| compound | symmetry | case | functional | computed electronic band gap [eV] | observed |
|---|---|---|---|---|---|
| C8H18N2O4 | C2/m, No. 12 | - | sX-LDA | 6.8 | - |
| ZrTi2Pt3Si3 | P3m1 | +2% biaxial strain in the (0001) plane | vdW-DF-C09 | 0.9 | - |
| AuTi3 | Pm-3n, No. 223 | in the unit cell of Zr3Au | HSE | 0.0 | unstrained AuTi3 (A15, Pm-3n): band gap 0 eV (a metal, no gap) |
| Y2Mo2O7 | Fd-3m | at 15 GPa | HSE | 0.0 | - |
| Al2NiS4 | C2/m, No. 12 | in the unit cell of NiCr2S4 | r²SCAN | 0.0 | - |
| C2N2Te | Cmce, No. 64 | - | r²SCAN+D3(BJ) | 3.4 | - |
| Au3Co3Fe | Cm, No. 8 | - | GGA-PBEsol | 0.0 | - |
| PtZnLu2O6 | C2/m, No. 12 | in the unit cell of La2ZnPtO6 | DFT-LDA | 1.4 | - |